DFT results

| formula | space group | theory | C33 [GPa] | C44 [GPa] | ν_VRH | polycrystalline longitudinal sound velocity [km/s] | polycrystalline shear wave velocity [km/s] | ΘD (elastic) [K] |
|---|---|---|---|---|---|---|---|---|
| K2AgF3 | P-3m1, no. 164 | WC | 55.40 | 13.43 | 0.374 | 3.898 | 1.748 | 227.8 |